DFT results

With r²SCAN, we obtain for Hf2TiC3(110) (space group I4/mmm, no. 139) (film 11.3 angstroms in thickness) an electron work function of 4.19 eV.

With GGA-PBE, we obtain for InGaAl5PAs6 (space group Cm, no. 8) a mean separation ⟨d⟩ between indium and its 4 closest neighbors of 2.634 Å and a mean separation ⟨d⟩ between gallium and its 4 closest neighbors of 2.489 Å.

Calculations on BaClBr(100) (space group P4/nmm, no. 129) (film 9.9 angstroms in thickness) with PBE0@PBE yield a calculated min. direct gap of 6.673 eV.

With LDA, we obtain for CoCuAl(110) (space group F-43m, no. 216) (film 5.8 angstroms in thickness) a magnetization M of 0.20 μ_B/atom.

In the lab, Fe (α (bcc), Im-3m) shows a mean surface energy of 2.2 J/m². With EAM (force field), we obtain for alpha-elemental iron(111) (film 9.7 angstroms in thickness) an E_surf of 1.86 J/m^2.

Calculations on VCoSi(010) (space group Pnma, no. 62) (film 3.5 angstroms in thickness) with LDA yield an electron work function of 4.90 eV.

Calculations on a neutral vacant silicon site (Va_Si) (9-fold site) in pentatantalum trisilicide (space group Fmmm, no. 69) (32-atom supercell) with GGA-PBE yield a N(E) within ~0.4 eV of E_F of 0.359 states/eV per atom.

Calculations on MnP-type nickel monogermanide(100) (film 10.6 angstroms in thickness) with GGA-PBEsol yield an average distance from each atom to its closest neighbor of 2.341 Å, a slab thickness between the outermost nuclei of 9.882 Å and a minimum atomic pair distance r_min of 2.305 Å.